Computed values

formula & symmetry & case & functional & result \\
\hline
Ti$_4$BN$_2$ & Cmcm, #63 & $\mathrm{As_{N}}$, 1 out of 12 & TM & DOS within ~0.4 eV of E$_F$ 0.489 states/eV per atom \\
Hg2ZnSe3 & P3m1 & (11-20) surface, 4.2 Å film & PET-MAD-S 1.6 (machine-learned potential) & specific surface energy 0.21 J/m2 \\